Computed values

r2SCAN+rVV10 predicts that AlMe2Cl adsorbed on β-Si3N4(0001) with 6.0 F and 6.0 NH per nm² (undissociated, 0.67 molecules/nm²) has a shortest adsorbate–surface Al–F distance of 1.97 Å, a length of the shortest N-H···Cl H-bond, measured from the surface H atom to the acceptor of 2.59 Å and a largest-magnitude change in Al-Cl bond length on adsorption (signed) of 0.059 Å.